DFT results

formula & space group & lab value & theory & result \\
\hline
SnSiTe3 & P-31m & - & r²SCAN+rVV10 & volume per atom 31.5 A^3/atom \\
Fe$_{4}$LuB & #191 & saturation moment per atom = 0.87 μB (CeCo4B type, 4.2 K) & DFT-r2SCAN & maximum local magnetic moment 2.77 Bohr magnetons; saturation magnetic polarisation J$_{s}$ 1.28 T; absolute spin polarisation at the Fermi level 7 %; magnetic energy difference ΔE = E$_{other}$ − E$_{FM}$ (lowest-energy other order) 26 meV per magnetic atom \\
LiBC$_{7}$ & #62 & - & DFT-r2SCAN & volumetric mass density 2.03 g/cc; cohesive energy E$_{c}$ 6.86 eV/atom \\
RhZn$_{2}$BiO$_{5}$ & #65 & - & r²SCAN+rVV10 & net magnetization 0.00 Bohr magnetons per atom \\